Within LDA, the (010) surface of Sr2AlGeP (space group P21/m) (16.9 Å film) is found to have an ionization potential of 3.2 eV.
RhAsP (space group P21) was studied in rev-vdW-DF2 (remark: doubtful), where its hole mass (harmonic mean over directions) equals 0.499 m_e.